DFT results

r2SCAN+rVV10 gives CsAuBr6 (P-1) a formation enthalpy of -0.66 eV/atom.
r²SCAN gives orthorhombic RhPd<sub>14</sub>Sb (Amm2) a formation enthalpy of -0.08 eV/atom.
r²SCAN predicts that cubic MgRuRhSn (F-43m) has a formation enthalpy of -0.44 eV/atom.
r2SCAN+rVV10 gives CaY2P (R-3m) a formation enthalpy of -0.88 eV/atom.
r2SCAN+rVV10 predicts that cubic Rb<sub>2</sub>InGaBr<sub>6</sub> (Fm-3m) has a formation enthalpy of -1.32 eV/atom.
r²SCAN gives hexagonal Li<sub>3</sub>Nb<sub>7</sub>O<sub>19</sub> (P6<sub>3</sub>/m) a formation enthalpy of -2.77 eV/atom.
r²SCAN predicts that cubic Tb<sub>4</sub>Ir<sub>7</sub>Ge<sub>6</sub> (Im-3m) has a formation enthalpy of -0.95 eV/atom.
r²SCAN gives orthorhombic Cu<sub>8</sub>Zn<sub>2</sub>Ga (Immm) a formation enthalpy of -0.01 eV/atom.
r2SCAN+rVV10 gives monoclinic C<sub>6</sub>H<sub>11</sub>Cl<sub>3</sub>O<sub>2</sub> (P2<sub>1</sub>) a formation enthalpy of -0.40 eV/atom.
r2SCAN+rVV10 gives monoclinic ordered InI<sub>0.2</sub>Cl<sub>0.8</sub> (C2/m) a formation enthalpy of -0.85 eV/atom.
r²SCAN predicts that orthorhombic SrCuN (Pnma) has a formation enthalpy of -0.55 eV/atom.
r²SCAN gives tetragonal CuGaAl (P4<sub>2</sub>/mmc) a formation enthalpy of -0.16 eV/atom.